DFT results

Calculations on the (100) surface of TaCo3 (space group I4/mmm) (3.6 Å film) with DFT-PBEsol yield a vacuum work function of 4.30 eV.